Calculated properties

Q: What does r²SCAN give for La incorporated on the vanadium sublattice (La$_\text{V}$) in CsCl-type RuV (on 1 of 16 sublattice sites)?
A: The ΔE$_{sub}$ is 2.6 eV.

Task: estimate the LDA result for vanadium incorporated on the Y sublattice (site 2 of 2) in YSi$_{3}$ [I4/mmm] (on 1 of 8 sublattice sites) (remark: doubtful).
Answer: ΔE$_{sub}$ 3.0 eV

Q: What does GGA-PBEsol give for S incorporated on the O sublattice (S$_\text{O}$) (site 2 of 2) in Nb$_{2}$SrKO$_{6}$ [Cmmm] (on 1 of 18 sublattice sites)?
A: The ΔE$_{sub}$ is 4.2 eV.

Task: estimate the HSE06+D3(BJ) result for In incorporated on the Ge sublattice (In$_\text{Ge}$) (next to 6 Se) in ordered Sn$_{0.5}$Ge$_{0.5}$S$_{0.25}$Se$_{1.75}$ [P1] (on 1 of 4 sublattice sites).
Answer: ΔE$_{sub}$ -0.2 eV

Task: estimate the rMS-RPBEl result for Br incorporated on the S sublattice (Br$_\text{S}$) in ZrPS [C2/m] (on 1 of 10 sublattice sites) (remark: doubtful: it includes the strain energy of another functional's geometry).
Answer: ΔE$_{sub}$ 0.5 eV

Q: What does optB88-vdW give for Sr substituting for Ba (7-fold site) in Ba3Zn3Ga [P-1] (1 in 12) (remark: doubtful: it includes the strain energy of another functional's geometry)?
A: The ΔE$_{sub}$ is 0.0 eV.

Task: estimate the PET-OMat-S (machine-learned potential) result for Si incorporated on the N sublattice (Si$_\text{N}$) (6-fold site) in ordered Mg$_{2.5}$Zn$_{0.5}$N$_{2}$ [Pmmn] (on 1 of 16 sublattice sites).
Answer: ΔE$_{sub}$ 3.8 eV

Q: What does r²SCAN+rVV10 give for Re incorporated on the Mn sublattice (Re$_\text{Mn}$) (site 1 of 3) in GaMn [R$\bar{3}$m] (on 1 of 13 sublattice sites) (remark: doubtful: it includes the strain energy of another functional's geometry)?
A: The ΔE$_{sub}$ is 0.4 eV.

Task: estimate the HSE result for Te substituting for Br in a sheet of NbS2Br2 (1 in 12).
Answer: ΔE$_{sub}$ 1.9 eV

Task: estimate the LDA result for Al incorporated on the Ga sublattice (Al$_\text{Ga}$) (site 3 of 3) in ordered In$_{0.5}$Ga$_{0.5}$P [P$\bar{4}$m2] (on 1 of 8 sublattice sites) (remark: doubtful: it includes the strain energy of another functional's geometry).
Answer: ΔE$_{sub}$ -0.4 eV

Task: estimate the PBEsol+D3 result for Cd incorporated on the Ga sublattice (Cd$_\text{Ga}$) (site 2 of 2) in ordered In$_{0.4}$Ga$_{0.6}$Sb [F222] (on 1 of 9 sublattice sites) (remark: doubtful: it includes the strain energy of another functional's geometry).
Answer: ΔE$_{sub}$ 0.7 eV

Task: estimate the MACE-MPA-0 (machine-learned potential) result for Ni incorporated on the Pt sublattice (Ni$_\text{Pt}$) (site 2 of 3) in Pt$_{5}$Fe [C2/m] (on 1 of 40 sublattice sites).
Answer: ΔE$_{sub}$ 0.0 eV

Task: estimate the r²SCAN result for Ge incorporated on the Sn sublattice (Ge$_\text{Sn}$) in Sn$_{2}$Al$_{3}$RhLa$_{3}$ [P31m] (on 1 of 6 sublattice sites).
Answer: ΔE$_{sub}$ -0.2 eV

Q: What does r²SCAN+SOC give for W incorporated on the La sublattice (W$_\text{La}$) in rhombohedral CuLaO$_{3}$ (on 1 of 8 sublattice sites) (remark: doubtful: it includes the strain energy of another functional's geometry)?
A: The ΔE$_{sub}$ is 3.3 eV.

Q: What does MS-B86bl give for In incorporated on the Mg sublattice (In$_\text{Mg}$) (14-fold site) in Zn$_{3}$Mg$_{4}$ [P6/mmm] (on 1 of 24 sublattice sites) (remark: doubtful: it includes the strain energy of another functional's geometry)?
A: The ΔE$_{sub}$ is 0.1 eV.

Task: estimate the OFR2 result for Zn incorporated on the Ni sublattice (Zn$_\text{Ni}$) (site 2 of 2) in ScSbNi$_{2}$O$_{6}$ [R3] (on 1 of 8 sublattice sites) (remark: doubtful: it includes the strain energy of another functional's geometry).
Answer: ΔE$_{sub}$ -1.0 eV